At the r2SCAN meta-GGA level, Ga<sub>2</sub>Zr<sub>3</sub> (P4/mbm, No. 127) shows a largest site-resolved magnetic moment of 0.57 Bohr magnetons, a saturation magnetic polarisation J<sub>s</sub> of 0.00 T, an absolute spin polarisation at the Fermi level of 0.0 % and an energy of the lowest non-ferromagnetic order relative to the ferromagnetic state of -34 meV per magnetic atom.
According to r2SCAN, from the optical spectrum, BaBi<sub>2</sub>Sb (P4<sub>2</sub>/mmc, No. 131) has a free-carrier plasma frequency ω<sub>p</sub> of 4.43 eV.
At the r2SCAN meta-GGA level, Li2BiSe2Br (R3m) shows a calculated bandgap energy of 1.76 eV.
According to optB86b-vdW, CaGeI<sub>4</sub> (Pmma, No. 51) has a calculated density of 4.52 g/cm3 and a decomposition energy (negative if stable) of 47 meV per atom.